{"compound": "Pt2Ni3", "space_group": "I4/mmm", "system": "(110) surface, 7.6 Å film", "method": "HSE06", "computed E_gap [eV]": 0.00}
{"compound": "TiRuCoAl", "space_group": "F-43m", "method": "PBEsol", "computed E_gap [eV]": 0.00}
{"compound": "Cu6InSn(11-20) surface", "space_group": "P-6m2", "system": "10.9 Å slab", "method": "HISS", "computed E_gap [eV]": 0.00}
{"compound": "Y2P2TeSe", "space_group": "P-1", "method": "HSEsol", "computed E_gap [eV]": 0.00}